Hf4 In1 Zr3 (Immm); DFT (r2SCAN); volume-specific absorption cross-section σ_abs/V of a small sphere in H₂O (400–700 nm) 16 μm²/μm³; volume-specific absorption cross-section σ_abs/V of a small sphere in H₂O (700–1350 nm) 4.3 μm²/μm³